Calculated properties

With PBE, we obtain for monoclinic SnGeO4 in #14 (+2% biaxial strain in the (001) plane) a unit-cell parameter a of 5.652 angstrom, a b of 4.787 angstrom, a unit-cell parameter c of 5.522 angstrom, a density ρ of 6.186 g/cm3, an average nearest-neighbour interatomic distance of 1.937 angstrom and a shortest Sn–neighbor distance in the first coordination shell of 2.054 angstrom.

Calculations on tetragonal TaAs in #109 with PBEsol yield a V/N of 17.1 Å³/atom.

With SevenNet-l3i5 (machine-learned potential), we obtain for CdHgV2O7 in C2 a bulk modulus B of 72 GPa.

Calculations on SnSi3 in P-3m1 (on the lattice of GeSi3) with PBE yield a DOS near EF (about ±0.2 eV) of 0.108 states/eV per atom.

With EAM (force field), we obtain for tetragonal Fe5Co4Pt2Ni3 in #99 (-1.5% uniaxial strain along [001]) a strain energy per atom of 0.650 meV/atom and an applied uniaxial stress (σ > 0 for tension) of -1.192 GPa.

Calculations on orthorhombic LiNbV2O8 in #59 with PBE+U yield a formation enthalpy of -2.53 eV atom⁻¹.

With GFN1-xTB (tight binding), we obtain for monoclinic HfTi5C3N3 in #6 a V/N of 9.8 Å³/atom.

Calculations on cubic RbHgBr3 in #221 with TPSS yield a V/N of 35.9 Å³/atom.

With r2SCAN, we obtain for tetragonal Ag6InSi in #123 (+1% biaxial strain in the (001) plane) a DOS near EF (about ±0.2 eV) of 0.291 states/eV per atom, a strain energy per atom of 0.539 meV/atom and an average in-plane stress (tensile positive) of 0.730 GPa.

With PBEsol, we obtain for matlockite-type SrFCl in #129 (+1.5% uniaxial strain along [100]) an effective mass of electrons of 0.55 m_e.

Calculations on trigonal KTlCl2 in #164 (on the lattice of KTlBr2) with PBEsol yield an elastic stiffness c33 of 25.86 GPa, an elastic stiffness c44 of 5.49 GPa, a VRH Poisson's ratio of 0.244, a polycrystalline P-wave velocity of 2.247 km/s, an isotropic aggregate VS of 1.308 km/s and a Debye temperature from elastic constants of 131.6 K.

Calculations on Ti3Ir3GeSi2 in P-62m with PBEsol yield a V/N of 14.6 Å³/atom.

With HSE06@PBE, we obtain for famatinite-type Ga3AlAs4 (+3% uniaxial strain along [100], other dimensions held) a calculated minimum direct band gap of 1.174 eV. Experiment gives Ga0.75Al0.25As (alloy, F-43m) a band gap of 1.81 eV (film, 300 K, direct, reflectivity).

Calculations on sulvanite-type Cu3TaS4 in P-43m (on the lattice of Cu3TaSe4) with PBEsol yield a softest optical mode frequency at q = 0 (negative if unstable) of 81.82 cm^-1.

With r2SCAN+D3(BJ), we obtain for monoclinic HfZr2SnSe8 in #8 an avg. NN distance at the Se site (3 neighbors) of 2.692 angstrom.

With r2SCAN, we obtain for rhombohedral LiNbSe3 in #167 (at 4 GPa) a (V − V0)/V0 of -5.353 %.